First-principles data

compound	space group	system	theory	remark	result
Si	Fd3̄m	ordered alloy formed by replacing 1 out of every 16 Si atoms with B, neutral Si₁₅B supercell, space group F4̄3m, (111)[112̄] shear, all other stress components relaxed	HSE06 on r²SCAN geometries	on a coarse k-mesh that may miss the band edges	band gap (from the highest filled to the lowest empty level, so zero if the guest adds carriers, at r2SCAN's highest stress) 0.00 eV
the reaction N2H4* → 2 NH2* on Ru(0001) precovered with 2.5 acac per nm²	-	1.59 nm² cell, acac: acetylacetonate	optB88-vdW//rev-vdW-DF2	the same calculation in rev-vdW-DF2 missed its lab check on clean surfaces' barriers; the clean surface's cell may differ in width	energy of the transition state less that on the clean surface, both relative to the gas -0.28 eV
anatase TiO2 with 2 Sc for Ti and 1 Mo for Ti in 8 formula units	-	lowest arrangement found, stress-free, space group Cm, the ideal anatase cell's axes a ≤ b	PBEsol on r²SCAN+rVV10 geometries	not checked against measurements	mean Born effective charge of Ti along a 6.49 e; mean Born effective charge of Ti along b 6.14 e; mean Born effective charge of Ti along c 5.37 e; mean Born effective charge of Sc along a 4.76 e; mean Born effective charge of Sc along b 4.96 e; mean Born effective charge of Sc along c 4.32 e
otherwise clean In₀.₂₅Ga₀.₇₅N(101̄0) surface	-	reaction CH3* + H* → CH4(g) (recombinative desorption) at two bonded surface atoms (Ga-CH3 and N-H), A = 1.39 nm² per surface cell	transition-state theory on HSE06-D3(BJ)//r²SCAN+rVV10	r2SCAN+rVV10 missed its lab check on barriers; one random arrangement of the alloy	log10 of the rate constant of crossing the barrier in s⁻¹ (700 °C) 1.1; log10 of the rate constant of crossing the barrier in s⁻¹ (900 °C) 3.1; log10 of the rate constant of crossing the barrier in s⁻¹ (1100 °C) 4.6
baddeleyite (ZrO₂)	-	Al_Zr–F_O center, global-minimum configuration found for each charge state	r²SCAN	not checked against measurements	lowest principal value of the elastic dipole (positive if it expands the crystal) (charge 0) -11.1 eV; middle principal value of the elastic dipole (positive if it expands the crystal) (charge 0) -5.1 eV; highest principal value of the elastic dipole (positive if it expands the crystal) (charge 0) 0.9 eV
Pt(111) (clean surface)	-	reaction HfCp2Me2 → Hf(C5H5)2Me* + Me* (HfCp2Me2 = bis(cyclopentadienyl)dimethylhafnium), A = 1.07 nm² per cell	RPBE//r²SCAN+rVV10	not checked against measurements; its electronic state is in doubt	reaction energy (from the separated reactants to the adsorbed products) -0.05 eV
reaction TiCpCl3* → TiCpCl2* + Cl* on Si-terminated C49-TiSi2(021) (axes a < c < b)	-	-	r²SCAN+rVV10//rev-vdW-DF2	the same calculation in rev-vdW-DF2 missed its lab check; DFT didn't follow the whole path	activation barrier from the adsorbed reactant 0.20 eV; energy of the transition state relative to the gas-phase reactant -0.54 eV
rearranged form of amorphous InGaZnO4 with OH	-	recoil ejection of OH from the surface, T = 0 K, supercell area 1.16 nm², one trajectory following a 5.413 eV outward normal recoil of the whole OH species, with its O atom 1.33 Å deeper than the topmost atom and 1 O–Ga bond to the surface	r²SCAN molecular dynamics	a learned potential made the glass	force pulling the OH back (at 7.06 fs) 2.69 eV/Å; force pulling the OH back (at 15.08 fs) 2.68 eV/Å; force pulling the OH back (at 24.05 fs) 2.10 eV/Å; force pulling the OH back (at 36.05 fs) 1.06 eV/Å; force pulling the OH back (at 51.05 fs) 0.67 eV/Å; force pulling the OH back (at 69.05 fs) 0.34 eV/Å
Mo(CO)6 adsorbed on hydroxylated anatase TiO2(001), with 4.7 terminal OH per nm²	-	coverage 0.78 per nm², intact	HSE06-D3//r²SCAN+rVV10	not checked against measurements; the real surface's reconstruction is left out	adsorption energy (negative if bound) -0.74 eV
gaseous WOCl4(OMe2)⁺	-	doublet, cation of: tetrachloro(dimethyl ether)oxotungsten	ωB97X-D3(BJ)	-	Hirshfeld spin population on the lone O on the central W 0.00; lowest Hirshfeld spin population on one Cl atom 0.00; highest Hirshfeld spin population on one Cl atom 0.50; Hirshfeld spin population on the dimethyl ether ligand 0.00
a-HfO₂ (6.7 OH/nm²)	-	reaction AsH3 → AsH2* + H*, A = 1.19 nm² per cell	ωB97M-V//r²SCAN+rVV10	not checked against measurements; one patch of a glass that a learned potential made	reaction energy (from the separated reactants to the adsorbed products) 1.36 eV
reactant complex of the gas-phase abstraction Ru(CH2CHCHCH2)(PhEt) + CH3 → Ru(cyclo[C(CHCH3)CHCHCHCHCH])(CH2CHCHCH2) + CH4	-	doublet; PhEt: ethylbenzene	PW6B95-D3(BJ)//ωB97X-D3(BJ)	not checked against measurements	enthalpy at 298 K relative to the separated reactants -8.4 kJ/mol
SiH₃SiHSiH₃ adsorbed on Si-terminated IrSi(011) (axes b < a < c)	-	-	r²SCAN+rVV10//rev-vdW-DF2	the same calculation in rev-vdW-DF2 missed its lab check; an adsorbate has partly split; some starts fell apart, so it may be short-lived	formation energy (against SiH4(g) and H2(g)) -2.48 eV
amorphous SiO2 with 4.1 OH per nm²	-	reaction O-[C8H11O2Si]* + Hf(NMe2)4 → O-Hf(NMe2)3* + [C8H11O2Si]NMe2 (Hf(NMe2)4 = tetrakis(dimethylamido)hafnium) at a full inhibitor layer of trimethoxy(phenyl)silane (bound by SiPh(OMe)3 + H* → SiC8H11O2* + CH4O; 2.1 per nm²), less one molecule per cell,, 1.45 nm² cell	optB88-vdW//r²SCAN+rVV10	not checked against measurements; one patch of a glass that a learned potential made; the reference layer relaxed to a lower form; the slab has a lower form	reaction energy (from the separated reactants to the adsorbed products) -0.66 eV; reaction energy (from the separated reactants to the separated products) -0.13 eV
oxidation by aqueous Cl₂ of the Si–Si bond in silicon modeled as a SiH₂(SiH₃)–SiH₃ cluster	-	concerted oxidation with 3 additional explicit waters, etchant concentration 1 mol L⁻¹	PBE0-D3(BJ)/SMD//B3LYP-D4	this method missed its lab check	Gibbs energy of the reactant complex relative to the separated reactants (25 °C) 24.5 kJ/mol; Gibbs energy of the transition state relative to the separated reactants (Si-O forms, Si-Cl forms, Si-Si breaks, Cl-Cl breaks and 2 H transfers, 25 °C) 86.0 kJ/mol; Gibbs energy of the product complex relative to the separated reactants (25 °C) -334.7 kJ/mol
amorphous In-Ga-Zn-O (In:Ga:Zn = 1:1:2)	-	In atom (neighbours O at 2.06, 2.09 and 2.09 Å; nearest metal Zn at 3.05 Å; 1.82 Å from the defect) with the most spin in its sphere at an O vacancy (charge +1; the missing O was bonded to 1 In, 1 Ga and 2 Zn; nearest metals In at 1.8 Å, Zn at 2.4 Å, Zn at 2.4 Å, Ga at 2.7 Å and Zn at 3.4 Å)	HSE06 on r²SCAN geometries	a learned potential made the glass; this form is never the stable one in HSE06	net s spin on the atom (in its PAW sphere) 0.171 electrons; net p spin on the atom (in its PAW sphere) 0.109 electrons; net d spin on the atom (in its PAW sphere) 0.001 electrons
gaseous MgBr	-	-	PBE0-D3(BJ)	-	dipole moment 3.36 D; HOMO energy -5.75 eV; calculated HOMO-LUMO gap 2.86 eV; zero-point energy 2.2 kJ/mol; standard entropy at 298 K 245 J/(mol K); harmonic wavenumber of the strongest infrared band 363 cm-1
one Mo atom on free-standing graphene with a six-atom hole (one ring) whose 6 rim atoms each carry one F	-	-	r²SCAN+rVV10	not checked against measurements; a trap on the path costs more to leave; the highest hop lies on one face, not in the crossing	barrier to pass through the sheet from where it lands 0.96 eV
one HF molecule on free-standing monolayer 1H-MoS2 with one Mo vacancy	-	-	r²SCAN+rVV10	r2SCAN+rVV10 missed its lab check on the few such cases measured	adsorption energy (in its physisorption well, negative if bound) -0.281 eV
wurtzite AlN with B on 4.17% of the cation sites	-	(0001) film at -3% biaxial strain, one quasi-random Al46B2N48 cell, uniform polarization reversal through the layered hexagonal structure	HSE06 on r²SCAN+rVV10 geometries	-	calculated band gap (at the transition state) 5.18 eV
β-Si₃N₄ (0001) facet functionalized with NH₂ at 6.0/nm² and NH at 6.0/nm²	-	surface N atom (bonded to H and Si, and to Hf of the adsorbate; level with the adsorbate-free surface's top heavy atom) beside the adsorbed product of the step N-H* + N-HfCl3* → (N)2HfCl2* + HCl (earlier: HfCl4 binds at N-H and loses Cl as HCl), adsorbed at an areal density of 0.67/nm²	r²SCAN on r²SCAN+rVV10 geometries	the product may have lower forms	Bader charge of N (ground state) -1.72 e; Bader charge of N (with the core hole, counting its charge) -1.43 e
amorphous gallium zinc oxide with an atomic Ga:Zn ratio of 1:5	-	metal with a share of the trapped electrons at an O vacancy (charge 0)	r²SCAN	such values missed their lab check; a learned potential made the glass	size of the quadrupole coupling C_Q of ⁷¹Ga (mean over 4 sites where that is Ga) 14.4 MHz; size of the quadrupole coupling C_Q of ⁷¹Ga (lowest of 4 sites where that is Ga) 9.1 MHz; size of the quadrupole coupling C_Q of ⁷¹Ga (highest of 4 sites where that is Ga) 17.5 MHz; scatter (1σ) of the size of the quadrupole coupling C_Q of ⁷¹Ga (over 4 sites where that is Ga) 3.7 MHz
decomposition of chemisorbed or physisorbed CCN to surface-bound C2 and N on Co/Si-terminated CoSi(100)	-	-	rev-vdW-DF2	not checked against measurements	reaction energy (each species adsorbed separately) 0.49 eV
the aqueous cleavage of the Ge-Ge bond of Ge(GeH3)(SiH3)(OH)-GeH3 (a cluster model of SiGe) by HF2⁻	-	3 further explicit waters, etchant at 1 mol/L, direct path with no adduct	B3LYP-D4/C-PCM	this method missed its lab check; ωB97M-V's barriers for Ge and SiGe are far above those from measured etch rates	Gibbs energy rise at 25 °C (between the two points that set ωB97M-V's barrier) 160.6 kJ/mol
B4 ZnO	-	Li_Zn–V_O center, charge state -1	r²SCAN	such values missed their lab check, which had only other elements	initial-state Zn 2p binding-energy shift from the perfect crystal (mean over 3 atoms 2.3 Å from the defect's centre) 0.50 eV; initial-state Zn 2p binding-energy shift from the perfect crystal (one atom 3.3 Å from the defect's centre) -0.45 eV; initial-state Zn 2p binding-energy shift from the perfect crystal (mean over 2 atoms 3.7 Å from the defect's centre) -0.44 eV; initial-state Zn 2p binding-energy shift from the perfect crystal (mean over 2 atoms 4.0 Å from the defect's centre) -0.42 eV
loss of neutral AsH₃ from GaH₂(AsH₃)⁻ to form GaH₂⁻ in the gas phase	-	-	ωB97M-V//ωB97X-D3(BJ)	not checked against measurements	dissociation energy at 0 K 0.24 eV
VCoB3	Cmcm	r2SCAN structure, axes c < a < b	LAK + Boltzmann transport with a constant mean free path	not checked against measurements	transverse orbital magnetoresistance Δρ/ρ (averaged over three axes, with field times mean free path at 100 T nm) 0.98 %; transverse orbital magnetoresistance Δρ/ρ (averaged over three axes, with field times mean free path at 1000 T nm) 31 %; longitudinal orbital magnetoresistance Δρ/ρ (averaged over three axes, with field times mean free path at 100 T nm) 0.42 %; longitudinal orbital magnetoresistance Δρ/ρ (averaged over three axes, with field times mean free path at 1000 T nm) 11 %
amorphous In-Ga-Zn-O (In:Ga:Zn = 2:1:2)	-	Ga atom (bonded to 5 O; 2.75 Å from the defect) at an O vacancy holding one H (charge -1; as H on metal; the missing O was bonded to 1 In, 1 Ga and 2 Zn; nearest metals Ga at 1.5 Å, In at 1.9 Å, Zn at 2.2 Å, In at 3.0 Å and In at 3.6 Å)	r²SCAN	such values missed their lab check; a learned potential made the glass; metals trap two of the electrons, and in HSE06 such forms are almost never as stable as charge +1	quadrupole coupling C_Q of ⁷¹Ga 23.5 MHz; field-gradient asymmetry η 0.48
neutral S atom interacting with a neutral La atom in vacuum	-	lowest electronic state found, relative to the separated-atom limit	scalar-relativistic PBE0	not checked against measurements	interaction energy (1.2 Å apart) 71.92 eV; interaction energy (1.3 Å apart) 46.76 eV; interaction energy (1.4 Å apart) 29.68 eV; interaction energy (1.5 Å apart) 17.84 eV; interaction energy (1.6 Å apart) 9.588 eV; interaction energy (1.8 Å apart) 0.106 eV
bare TiN(111), ending in Ti	-	removal of one surface atom as Ti(g), surface area of 0.93 nm² per cell	rev-vdW-DF2//r²SCAN+rVV10	not checked against measurements; an upper bound; its electronic state is in doubt	removal energy (at the easiest site found, with any ligands taken from the surface) 7.19 eV
reaction SnHBr(g) + e⁻ → SnH⁻(g) + Br(g)	-	-	r²SCAN-D4//ωB97X-D3(BJ)	not checked against measurements	thermochemical threshold energy at 0 K 2.06 eV
electron-attachment-induced cleavage of vapor-phase FeO(OH) into neutral Fe(OH) and the atomic oxygen anion	-	-	PBE0-D3(BJ)//ωB97X-D3(BJ)	not checked against measurements; a ground state's spin is unsure	thermochemical threshold energy at 0 K 3.01 eV